DFT results

ZnInF$_5$ in C2/c, No. 15 by r²SCAN with spin–orbit coupling => r2SCAN gap with SOC 4.02 eV